With r2SCAN+rVV10, we obtain for PdCoO$_2$(01$\bar{1}$5) deposited on CaS(100) a d$_{min}$ (film–substrate) of 2.38 Å and an interface dipole of 0.679 eV.
With r2SCAN+rVV10, we obtain for VTc(110) deposited on tetragonal GeO$_2$(100) a d$_{min}$ (film–substrate) of 1.91 Å and an interface dipole of -1.02 eV.
Calculations on Ti$_5$Te$_4$(110) deposited on KCl(100) with r2SCAN+rVV10 yield a d$_{min}$ (film–substrate) of 2.63 Å and an interface dipole of 1.16 eV.
Calculations on Pd(111) deposited on rhombohedral Al$_2$O$_3$(0001) with r2SCAN+rVV10 yield a d$_{min}$ (film–substrate) of 2.47 Å and an interface dipole of 0.642 eV.
Calculations on FePt(001) deposited on CaS(100) with r2SCAN+rVV10 yield a d$_{min}$ (film–substrate) of 2.83 Å and an interface dipole of 1.89 eV.
With r2SCAN+rVV10, we obtain for Pnma Cr3C(010) on Fd-3m Ge(111) a d$_{min}$ (film–substrate) of 2.40 Å and an interface dipole of -0.0225 eV.
Calculations on Fm-3m Co(100) on Fm-3m CaS(100) with r2SCAN+rVV10 yield a d$_{min}$ (film–substrate) of 2.39 Å and an interface dipole of 1.67 eV.
With r2SCAN+rVV10, we obtain for Ag(110) deposited on SnO$_2$(100), coincidence cell 2 a d$_{min}$ (film–substrate) of 2.25 Å and an interface dipole of -1.83 eV.
With r2SCAN+rVV10, we obtain for Cmce CoGe2(110) on F-43m CuI(110) a d$_{min}$ (film–substrate) of 2.41 Å and an interface dipole of -0.301 eV.
With r2SCAN+rVV10, we obtain for P63/mmc Ti(0001) on Pnma Ca2SiO4(010) a d$_{min}$ (film–substrate) of 1.99 Å and an interface dipole of 3.27 eV.
Calculations on Fm-3m TaN(100) on P4/nmm BiOCl(001) with r2SCAN+rVV10 yield a d$_{min}$ (film–substrate) of 2.79 Å and an interface dipole of -1.28 eV.
Calculations on hexagonal YSi$_2$(10$\bar{1}$1) deposited on NaBr(100) with r2SCAN+rVV10 yield a d$_{min}$ (film–substrate) of 3.15 Å and an interface dipole of 0.582 eV.